First-principles data

| formula | space group | theory | result |
|---|---|---|---|
| Au2 Bi2 Ca3 | Cmmm | r2SCAN+rVV10 | density of states at the Fermi level 0.30 per eV per atom |
| Ag2 As2 O7 | C2/c | r2SCAN meta-GGA | Pugh's ratio B/G 2.57; longitudinal wave speed c_L 3.89 km/s; shear wave velocity 1.97 km/s; average acoustic velocity 2.21 km/s; characteristic Debye temperature Θ 270 K; minimum lattice thermal conductivity κ_min 0.73 W/(m·K) |